- In5Ga2As7 in I-4m2, No. 119, neutral antisite Ga on the In sublattice (site 1 of 3), supercell of 28 atoms: HSE06 calculated widest gap near the Fermi level 0.467 eV, calculated gap between filled and empty levels 0.467 eV